Calculated properties

Within PET-MAD-S 1.6 (machine-learned potential), Zr₃Ta₅Si₈ [Pm] is found to have an average volume per atom of 16 Å³/atom.